Within HSE06 ΔSCF on r2SCAN+rVV10 geometries, a surface Ti atom (bonded to 6 O; 1.4 Å below the adsorbate-free surface's top heavy atom) beside the adsorbed product of the step O-Ti(OiPr)3* + H2O → O-Ti(OH)(OiPr)2* + iPrOH (earlier: Ti(OiPr)4 binds at O-H and loses OiPr as iPrOH) on hydroxylated anatase TiO<sub>2</sub>(001) slab with 4.7 terminally bound OH per nm² of surface (adsorbed at an areal density of 0.78/nm²) (remark: its lab check passed, but had no case like this; the real surface's full reconstruction is left out; its calibration, in a metal, may not carry over; the product may have lower forms; less sure for a transition metal in a compound) is found to have a Ti 2p3/2 core-electron binding energy (CEBE) from the adsorbate-free substrate's vacuum level on a scale anchored to one measured line of 463.43 eV.
Within RPBE//rev-vdW-DF2, AlFI* → AlF* + I* on the Al-terminated Al<sub>3</sub>Ta(110) surface (remark: the saddle has no imaginary mode on a rigid slab) is found to have an activation energy from the adsorbed reactant of 0.53 eV.
Within HSE06 ΔSCF on r2SCAN geometries, an In atom (with a share of the trapped electrons; neighbours O at 2.16, 2.24, 2.26 and 2.28 Å; nearest metal In at 2.76 Å; 5.26 Å from the defect) at interstitial H (charge -1; as a hydroxyl; nearest metals Zn at 2.5 Å, In at 2.6 Å, In at 2.6 Å, In at 3.0 Å and In at 3.3 Å) in amorphous In-Ga-Zn oxide (In:Ga:Zn = 10:1:1) (remark: not checked against measurements; a learned potential made the glass; it may ionize in a larger cell; metals trap two of the electrons, and in HSE06 such forms are almost never as stable as charge +1; without the cell's charged background, about 0.2 eV higher per unit of positive charge) is found to have a ΔE<sub>B</sub>(In 3d) with respect to the pristine-film In average of -0.41 eV.
Within DFT (r2SCAN), the P-vacancy pair (P<sub>Si</sub>–V<sub>C</sub>) in zinc-blende SiC (energetically preferred configuration in each charge state) (remark: not checked against measurements) is found to have a relaxation volume at charge +1, Fermi level at the top of the valence band of -1.8 Å^3, a relaxation volume (charge state +1, electron reservoir at the CBM) of -2.3 Å^3, a slope of defect formation energy vs. (001) biaxial tensile strain, charge state +1, Fermi level at VBM of 34 meV/%, a strain sensitivity of the defect formation energy under [110] uniaxial tensile stress, signed minimum over orientations (q = +1, Fermi level at VBM) of -65 meV/% and a max ∂E<sub>form</sub>/∂ε for [110] uniaxial stress, tension positive, maximum taken over orientations, charge state q = +1, ε<sub>F</sub> = VBM of 101 meV/%.
the reaction SiBrCl2* → SiCl2* + Br* on Si-terminated TiSi(210) (axes b < c < a) was studied in harmonic transition-state theory on rev-vdW-DF2 (remark: this method missed its lab check on barriers), where its log10 of the forward rate constant in s⁻¹ at 200 °C equals 11.9, its log10 of the forward rate constant in s⁻¹ at 300 °C equals 12.0, its log10 of the forward rate constant in s⁻¹ at 400 °C equals 12.1 and its log10 of the reverse reaction rate per site in s⁻¹ at unit coverages and 300 °C equals 10.8.
the dissociation step *Al(CH<sub>3</sub>)I → *AlI + *CH<sub>3</sub> on the (321) facet of Mo was studied in harmonic transition-state theory on RPBE//rev-vdW-DF2 (remark: no saddle, as the path falls straight to the products; a reactant or product has no intact minimum), where its log10 of the reverse reaction rate per site in s⁻¹ at unit coverages and 300 °C equals 2.6.
B on Al's site in GaAl7N8 (space group Cm) (an ordered alloy, on the 4b site with 4 N neighbours at a mean 1.89 Å) was studied in DD-RSH-CAM, where its shortest B–N bond length, q = +2 equals 1.58 Å, its B displacement from the ideal lattice site, charge state +2 equals 0.18 Å, its shortest B–N bond length, q = 0 equals 1.65 Å and its B displacement from the ideal lattice site, charge state 0 equals 0.02 Å.
Ti-doped monoclinic Hf<sub>0.5</sub>Zr<sub>0.5</sub>O<sub>2</sub> (P21/c) with 6.25% of cation sites substituted (on a (001) polar-phase template at -1% epitaxial strain, in its own energetically favored orientation, one Hf<sub>15</sub>Zr<sub>15</sub>Ti<sub>2</sub>O<sub>64</sub> quasirandom configuration) was studied in r2SCAN+rVV10, where its ECN of Ti equals 5.9, its average bond length of Ti equals 2.009 Å, its ECN of Hf equals 6.7, its average bond length of Hf equals 2.118 Å, its ECN of Zr equals 6.7 and its average bond length of Zr equals 2.128 Å.